DFT results

According to HSE, C₇H₈N₂O₈ in P1̄ has a computed minimum direct band gap of 4.03 eV and a computed Eg (with SOC) of 4.02 eV.

At the HSE level, beta-oxalic acid (C₂H₂O₄) shows a computed minimum direct band gap of 5.21 eV and a computed Eg (with SOC) of 4.98 eV.